Computed values

Crystal  Case  Method  Remark  Result
an adlayer of atomic F on Si-terminated Mo5Si3(110)  1.01 nm² cell  optB88-vdW//rev-vdW-DF2  not checked against measurements; the surface itself rearranges; at best metastable in rev-vdW-DF2  average formation energy per adsorbate at a coverage of 15.9 nm⁻², relative to gas-phase F2 -3.61 eV
Al(CH3) on Al3Sc(111) with mixed Al/Sc termination  1.16 nm² cell  r2SCAN+rVV10//rev-vdW-DF2  not checked against measurements; at best metastable in rev-vdW-DF2; a forced packing, past saturation  mean formation energy per adsorbate at 11.2 per nm², against Al(s), CH4(g) and H2(g) 0.71 eV
SiF-covered Si-terminated TaSi2(10-12)  1.53 nm² cell  optB88-vdW//rev-vdW-DF2  not checked against measurements  adlayer energy of formation normalized per adsorbate, 0.7 adsorbates per nm², reference gases HF, SiH4 and H2 -1.67 eV; adlayer energy of formation normalized per adsorbate, 2.0 adsorbates per nm², reference gases HF, SiH4 and H2 -1.71 eV; adlayer energy of formation normalized per adsorbate, 3.9 adsorbates per nm², reference gases HF, SiH4 and H2 -1.68 eV; adlayer energy of formation normalized per adsorbate, 7.9 adsorbates per nm², reference gases HF, SiH4 and H2 -1.51 eV; adlayer energy of formation normalized per adsorbate, 9.8 adsorbates per nm², reference gases HF, SiH4 and H2 -1.34 eV
C adlayer on the mixed Si/Ti-terminated Ti5Si3(0001) surface  1.44 nm² cell  r2SCAN+rVV10//rev-vdW-DF2  not checked against measurements; the surface itself rearranges; a forced packing, past saturation; run without spin, with rev-vdW-DF2's change with spin added  mean formation energy per adsorbate at 16.0 per nm², against CH4(g) and H2(g) 1.60 eV
N adatom layer on the Si/Ti-terminated TiSi2(131) slab (Strukturbericht C54, bulk lattice parameters a < b < c)  1.11 nm² cell  RPBE//rev-vdW-DF2  not checked against measurements; the surface itself rearranges  average formation energy per adsorbate at a coverage of 16.3 nm⁻², relative to gas-phase N2 -0.66 eV
layer of surface-bound SiCl on (021)-oriented ZrSi2 with silicon termination (unit cell with c < a < b)  0.92 nm² cell  rev-vdW-DF2  not checked against measurements  adlayer energy of formation normalized per adsorbate, 1.1 adsorbates per nm², reference gases SiH4, HCl and H2 -1.72 eV; adlayer energy of formation normalized per adsorbate, 2.2 adsorbates per nm², reference gases SiH4, HCl and H2 -1.55 eV; adlayer energy of formation normalized per adsorbate, 3.3 adsorbates per nm², reference gases SiH4, HCl and H2 -1.53 eV; adlayer energy of formation normalized per adsorbate, 5.5 adsorbates per nm², reference gases SiH4, HCl and H2 -1.35 eV; adlayer energy of formation normalized per adsorbate, 6.6 adsorbates per nm², reference gases SiH4, HCl and H2 -1.29 eV; adlayer energy of formation normalized per adsorbate, 7.6 adsorbates per nm², reference gases SiH4, HCl and H2 -1.25 eV
atomic F adlayer on Si-terminated CoSi2(111)  1.12 nm² cell  optB88-vdW//rev-vdW-DF2  not checked against measurements; lies above a mixture of thinner and denser layers in rev-vdW-DF2  average formation energy per adsorbate at a coverage of 3.6 nm⁻², relative to gas-phase F2 -3.91 eV; average formation energy per adsorbate at a coverage of 5.4 nm⁻², relative to gas-phase F2 -3.95 eV
cyclopentadienyl adlayer on Si-terminated NbSi2(10-12)  1.53 nm² cell  RPBE//rev-vdW-DF2  not checked against measurements  mean formation energy per adsorbate at 4.6 per nm², against CH4(g) and H2(g) 7.28 eV
an adlayer of CH3O on Al/Ni-terminated NiAl(110)  0.94 nm² cell  optB88-vdW//rev-vdW-DF2  not checked against measurements; the surface itself rearranges; at best metastable in rev-vdW-DF2  adlayer energy of formation normalized per adsorbate, 11.7 adsorbates per nm², reference gases CH4, H2O and H2 0.46 eV
platinum (111) substrate carrying an adsorbed layer of atomic iodine  1.29 nm² cell  rev-vdW-DF2  -  average formation energy per adsorbate at a coverage of 0.8 nm⁻², relative to gas-phase I2 -1.87 eV; average formation energy per adsorbate at a coverage of 1.6 nm⁻², relative to gas-phase I2 -1.81 eV; average formation energy per adsorbate at a coverage of 2.3 nm⁻², relative to gas-phase I2 -1.76 eV; average formation energy per adsorbate at a coverage of 3.1 nm⁻², relative to gas-phase I2 -1.70 eV; average formation energy per adsorbate at a coverage of 3.9 nm⁻², relative to gas-phase I2 -1.63 eV; average formation energy per adsorbate at a coverage of 4.7 nm⁻², relative to gas-phase I2 -1.57 eV
molybdenum (110) substrate carrying an adsorbed layer of atomic chlorine  1.12 nm² cell  optB88-vdW//rev-vdW-DF2  -  average formation energy per adsorbate at a coverage of 10.7 nm⁻², relative to gas-phase Cl2 -2.55 eV; average formation energy per adsorbate at a coverage of 11.6 nm⁻², relative to gas-phase Cl2 -2.30 eV; average formation energy per adsorbate at a coverage of 12.5 nm⁻², relative to gas-phase Cl2 -2.13 eV
C adlayer on the mixed Co/Si-terminated CoSi(100) surface  1.17 nm² cell  rev-vdW-DF2  not checked against measurements; the surface itself rearranges  mean formation energy per adsorbate at 0.9 per nm², against CH4(g) and H2(g) 2.56 eV; mean formation energy per adsorbate at 3.4 per nm², against CH4(g) and H2(g) 2.55 eV; mean formation energy per adsorbate at 5.1 per nm², against CH4(g) and H2(g) 2.55 eV; mean formation energy per adsorbate at 6.8 per nm², against CH4(g) and H2(g) 2.55 eV; mean formation energy per adsorbate at 8.5 per nm², against CH4(g) and H2(g) 2.60 eV
an adlayer of OH on Si-terminated tetragonal MoSi2(112)  1.24 nm² cell  rev-vdW-DF2  not checked against measurements; the surface itself rearranges  mean formation energy per adsorbate at 6.5 per nm², against H2O(g) and H2(g) -1.19 eV; mean formation energy per adsorbate at 9.7 per nm², against H2O(g) and H2(g) -1.08 eV; mean formation energy per adsorbate at 11.3 per nm², against H2O(g) and H2(g) -1.04 eV; mean formation energy per adsorbate at 12.9 per nm², against H2O(g) and H2(g) -1.02 eV
an adlayer of atomic Cl on Al/Ir-terminated IrAl(110)  1.02 nm² cell  rev-vdW-DF2  not checked against measurements  average formation energy per adsorbate at a coverage of 1.0 nm⁻², relative to gas-phase Cl2 -1.89 eV; average formation energy per adsorbate at a coverage of 2.9 nm⁻², relative to gas-phase Cl2 -1.94 eV; average formation energy per adsorbate at a coverage of 4.9 nm⁻², relative to gas-phase Cl2 -1.94 eV; average formation energy per adsorbate at a coverage of 5.9 nm⁻², relative to gas-phase Cl2 -1.95 eV; average formation energy per adsorbate at a coverage of 6.8 nm⁻², relative to gas-phase Cl2 -1.92 eV; average formation energy per adsorbate at a coverage of 7.8 nm⁻², relative to gas-phase Cl2 -1.90 eV
IrSi(011) (Si termination, axes b < a < c) with a N(CH3)2 adlayer  1.57 nm² cell  optB88-vdW//rev-vdW-DF2  not checked against measurements  adlayer energy of formation normalized per adsorbate, 4.4 adsorbates per nm², reference gases CH4, NH3 and H2 0.71 eV; adlayer energy of formation normalized per adsorbate, 5.1 adsorbates per nm², reference gases CH4, NH3 and H2 0.79 eV
CN-covered Al-terminated RuAl(100)  1.07 nm² cell  r2SCAN+rVV10//rev-vdW-DF2  not checked against measurements; the surface itself rearranges; at best metastable in rev-vdW-DF2; may be far too high, as forms that rebuild the surface were set aside  adlayer energy of formation normalized per adsorbate, 11.2 adsorbates per nm², reference gases CH4, NH3 and H2 2.94 eV
an adlayer of atomic Cl on W(110)  1.14 nm² cell  rev-vdW-DF2  -  average formation energy per adsorbate at a coverage of 0.9 nm⁻², relative to gas-phase Cl2 -2.85 eV; average formation energy per adsorbate at a coverage of 3.5 nm⁻², relative to gas-phase Cl2 -2.89 eV; average formation energy per adsorbate at a coverage of 5.3 nm⁻², relative to gas-phase Cl2 -2.84 eV; average formation energy per adsorbate at a coverage of 7.0 nm⁻², relative to gas-phase Cl2 -2.69 eV; average formation energy per adsorbate at a coverage of 8.8 nm⁻², relative to gas-phase Cl2 -2.59 eV; average formation energy per adsorbate at a coverage of 10.5 nm⁻², relative to gas-phase Cl2 -2.46 eV
PtSi(011) (Si termination, axes b < a < c) with a NH adlayer  1.58 nm² cell  RPBE//rev-vdW-DF2  not checked against measurements; the surface itself rearranges  mean formation energy per adsorbate at 0.6 per nm², against NH3(g) and H2(g) 0.57 eV; mean formation energy per adsorbate at 7.6 per nm², against NH3(g) and H2(g) 0.60 eV
atomic N adlayer on Al-terminated Al3Ta(110)  1.4 nm² cell  RPBE//rev-vdW-DF2  not checked against measurements; the surface itself rearranges; at best metastable in rev-vdW-DF2; may be far too high, as forms that rebuild the surface were set aside  average formation energy per adsorbate at a coverage of 11.5 nm⁻², relative to gas-phase N2 -0.45 eV; average formation energy per adsorbate at a coverage of 12.2 nm⁻², relative to gas-phase N2 -0.34 eV
adsorbed SiH layer on the Si-terminated (210) surface of HfSi (lattice constants b < c < a)  1.07 nm² cell  optB88-vdW//rev-vdW-DF2  not checked against measurements  mean formation energy per adsorbate at 14.0 per nm², against SiH4(g) and H2(g) -0.10 eV; mean formation energy per adsorbate at 15.0 per nm², against SiH4(g) and H2(g) -0.02 eV
F adlayer on the Si-terminated t-WSi2(112) surface  1.24 nm² cell  rev-vdW-DF2  not checked against measurements; the surface itself rearranges  average formation energy per adsorbate at a coverage of 7.2 nm⁻², relative to gas-phase F2 -4.12 eV; average formation energy per adsorbate at a coverage of 9.6 nm⁻², relative to gas-phase F2 -4.00 eV; average formation energy per adsorbate at a coverage of 12.1 nm⁻², relative to gas-phase F2 -3.91 eV; average formation energy per adsorbate at a coverage of 14.5 nm⁻², relative to gas-phase F2 -3.83 eV; average formation energy per adsorbate at a coverage of 16.9 nm⁻², relative to gas-phase F2 -3.80 eV
CH-covered Si-terminated NiSi2(111)  1.15 nm² cell  r2SCAN+rVV10//rev-vdW-DF2  not checked against measurements; the surface itself rearranges; may be far too high, as forms that rebuild the surface were set aside  mean formation energy per adsorbate at 7.8 per nm², against CH4(g) and H2(g) 1.76 eV
an adlayer of atomic P on Si-terminated Mo3Si(110)  1.35 nm² cell  optB88-vdW//rev-vdW-DF2  not checked against measurements  mean formation energy per adsorbate at 0.7 per nm², against PH3(g) and H2(g) -1.25 eV; mean formation energy per adsorbate at 3.0 per nm², against PH3(g) and H2(g) -1.25 eV; mean formation energy per adsorbate at 5.9 per nm², against PH3(g) and H2(g) -0.95 eV; mean formation energy per adsorbate at 8.9 per nm², against PH3(g) and H2(g) -0.84 eV; mean formation energy per adsorbate at 10.3 per nm², against PH3(g) and H2(g) -0.74 eV; mean formation energy per adsorbate at 11.8 per nm², against PH3(g) and H2(g) -0.63 eV
an adlayer of atomic P on Mo/N-terminated β-Mo2N(001)  1.08 nm² cell  r2SCAN+rVV10//rev-vdW-DF2  not checked against measurements  mean formation energy per adsorbate at 0.9 per nm², against PH3(g) and H2(g) -2.60 eV; mean formation energy per adsorbate at 3.7 per nm², against PH3(g) and H2(g) -2.36 eV; mean formation energy per adsorbate at 5.6 per nm², against PH3(g) and H2(g) -2.07 eV; mean formation energy per adsorbate at 9.3 per nm², against PH3(g) and H2(g) -1.37 eV; mean formation energy per adsorbate at 13.0 per nm², against PH3(g) and H2(g) -0.96 eV; mean formation energy per adsorbate at 16.7 per nm², against PH3(g) and H2(g) -0.70 eV